Calculated properties

LDA (VWN) gives FeS in P-6m2 (on the lattice of TiS) a total magnetic moment per atom of 1.35 μB/atom. MS2 gives BOSbV in P4/nmm (on the lattice of VBAsO) a total magnetic moment per atom of 0.58 μB/atom. HSE06 gives Hf3Cr2In3 in Immm (spins alternating (110) planes) a total magnetic moment per atom of 0.00 μB/atom. r²SCAN+SOC gives RbCrTeO6 in P312 (at 15 GPa) a total magnetic moment per atom of 0.11 μB/atom. PBEsol+U gives AgAuEr in I4mm a total magnetic moment per atom of 0.82 μB/atom. PBEsol predicts that MnRh5Cu2 in I4/mmm (-0.8% biaxial strain in the (100) plane) has a total magnetic moment per atom of 0.22 μB/atom. PBEsol gives Cr₄Cu₃O₁₂Y in Im3̄ a total magnetic moment per atom of 0.30 μB/atom. BEEF-vdW gives Ni₄Pt in Immm a total magnetic moment per atom of 0.58 μB/atom.